{"formula": "Cd2MgS3", "sg": "#156", "case": "neutral V_Mg, 24-atom supercell, elemental reference states", "xc": "LDA", "E_form [eV]": 5.9}
{"formula": "BaZrP2O8", "sg": "#164", "case": "Si_P, site fraction 1/6", "xc": "PW91", "remark": "doubtful: it includes the strain energy of another functional's geometry", "energy of substitution [eV]": 1.4}
{"formula": "RbLiO(11-20) surface", "sg": "#194", "case": "thickness t = 5.1 Å", "xc": "PBE+D3(BJ)", "VBM depth below vacuum [eV]": 2.6}
{"formula": "V2Mn", "sg": "#164", "case": "Fe_Mn, site fraction 1/9", "xc": "GGA-PBEsol", "mean density of states in a window of roughly ±0.4 eV centred on EF [states/eV per atom]": 0.836}
{"formula": "Zn4SSe2Te", "sg": "P3m1", "case": "(11-20) surface, 10.0 Å film", "xc": "WC", "electron affinity (EA) [eV]": 3.7}
{"formula": "MnFe6(001) surface", "sg": "#12", "case": "thickness t = 5.6 Å", "xc": "GGA-PBE", "specific surface energy [J m⁻²]": 2.9}
{"formula": "zinc-blende InSb", "sg": "F-43m", "case": "(110) surface, 9.3 Å film", "xc": "LDA", "electron affinity (EA) [eV]": 3.9, "experimental value": "electron affinity = 4.59 eV (single crystal, (110) face, photoelectric threshold minus gap)"}
{"formula": "Mn3FeCo4P4", "sg": "#6", "xc": "SevenNet-l3i5 (machine-learned potential)", "GH [GPa]": 64.13, "isotropic Young's modulus in the Voigt–Reuss–Hill (VRH) scheme [GPa]": 167.3, "max. Γ phonon freq. (computed cell) [cm-1]": 426.2, "mixing energy relative to MnCoP and FeCoP in the Pnma structure [meV/atom]": 5.905, "polycrystalline Poisson's ratio ν (Hill average)": 0.304, "polycrystalline longitudinal sound velocity [km/s]": 5.638}
{"formula": "ZrN", "sg": "Immm", "xc": "GGA-PBEsol", "lattice parameter a [Å]": 3.220, "unit cell dimension b [Å]": 3.222, "lattice constant c [Å]": 4.553, "mass density [g cm⁻³]": 7.400, "mean NN distance [Å]": 2.277, "mean bond length at the Zr site for 6-fold coordination [Å]": 2.277, "experimental value": "ZrN (cubic, Fm-3m): density = 7.3 g/cm³ (293 K)"}
{"formula": "BaZrO3(100) surface", "sg": "#140", "case": "thickness t = 9.0 Å", "xc": "GGA-PBE", "electron affinity (EA) [eV]": 2.2}
{"formula": "In2Al2Se3S3", "sg": "C2", "xc": "GGA-PBEsol", "atomic volume [Å³/atom]": 21}
{"formula": "ordered Ta0.5Nb0.5Ru3", "sg": "#123", "case": "Pd_Ru (next to 8 Ru and 4 Ta), site fraction 1/24", "xc": "GGA-PBEsol", "mean density of states in a window of roughly ±0.4 eV centred on EF [states/eV per atom]": 1.065}
{"formula": "diamond cubic Si(111) surface", "sg": "#227", "case": "H-passivated thin film, t = 6.3 Å", "xc": "HSE06@PBE", "electron affinity (EA) [eV]": 3.2}
{"formula": "Ge", "sg": "I4/mmm", "case": "(101) surface, 10.3 Å film, hydrogen-capped", "xc": "HSEsol", "electron affinity (EA) [eV]": 3.7}
{"formula": "Zr2CSn MAX phase", "sg": "P63/mmc", "case": "Cl substituting for C, 1 in 8", "xc": "GGA-PBE", "energy of substitution [eV]": 1.6}
{"formula": "YSc2In2N5(110) surface", "sg": "#12", "case": "thickness t = 9.4 Å", "xc": "rVV10", "electron affinity (EA) [eV]": 3.6}
{"formula": "YScInN3", "sg": "C2/m", "xc": "GGA-PBEsol", "minimum atomic pair distance r_min [Å]": 2.210}
{"formula": "In2Ga3N5", "sg": "C2", "xc": "GGA-PBEsol", "effective mass of electrons [mₑ]": 0.08}
{"formula": "Ga2AlAs3", "sg": "#8", "xc": "GGA-PBEsol", "enthalpy of formation [eV per atom]": -0.3}
{"formula": "Al5PAs4", "sg": "R3m", "case": "(11-20) surface, 8.0 Å film", "xc": "GGA-PBE", "specific surface energy [J m⁻²]": 0.7}
{"formula": "CrMoCN", "sg": "#156", "xc": "PET-OMat-S (machine-learned potential)", "remark": "without LO-TO splitting", "highest Γ-point phonon frequency [cm-1]": 632}
{"formula": "sinoite (Si2N2O)", "case": "(110) facet, thickness t = 18.8 Å", "xc": "CHGNet 0.3.0 (machine-learned potential)", "specific surface energy [J m⁻²]": 1.6}
{"formula": "CoPd3Si8", "sg": "Pmmm", "xc": "r²SCAN", "enthalpy of formation [eV per atom]": -0.2}
{"formula": "NiFe", "case": "film, in (101) orientation,, roughly 10 Å in thickness, a {111} face of the cubic parent, outermost iron substituted with manganese", "xc": "GGA-PBE", "total magnetic moment per atom [μB/atom]": 1.8}
{"formula": "Ca2Y2CAs2", "sg": "#187", "xc": "LDA", "remark": "doubtful: it includes the strain energy of another functional's geometry", "enthalpy of formation [eV per atom]": -0.6}
{"formula": "cubic Cs3AlF6", "xc": "r²SCAN+rVV10", "enthalpy of formation [eV per atom]": -3.5}
{"formula": "ScTaC2", "sg": "#166", "case": "neutral N_i, 28-atom host supercell", "xc": "GGA-PBEsol", "mean density of states in a window of roughly ±0.4 eV centred on EF [states/eV per atom]": 0.214}
{"formula": "monoclinic CoGe(010) surface", "case": "thickness t = 9.3 Å", "xc": "GGA-PBEsol", "work function Φ [eV]": 4.9}
{"formula": "GeSi2N4", "sg": "#11", "case": "C_N (site 4 of 4), site fraction 1/16", "xc": "LDA", "total spin magnetic moment of the cell [μ_B]": 1, "maximum spin magnetic moment on a single atom [μ_B]": 0.327}
{"formula": "ZrTaC2(11-20) surface", "sg": "#166", "case": "thickness t = 9.6 Å", "xc": "GGA-PBEsol", "mean NN distance [Å]": 2.170, "slab thickness d between the centres of the outermost atoms [Å]": 7.944, "minimum atomic pair distance r_min [Å]": 2.066}
{"formula": "Y2AsPO8", "sg": "#119", "xc": "GGA-PBEsol", "enthalpy of formation [eV per atom]": -2.8}
{"formula": "CaMgTe2", "sg": "#156", "case": "neutral Ca_Mg, 36-atom supercell at +1.2% (0001) epitaxial strain", "xc": "GGA-PBEsol", "calculated maximum bandgap in the neighbourhood of the Fermi energy [eV]": 2.127, "calculated highest occupied to lowest unoccupied eigenvalue gap [eV]": 2.127}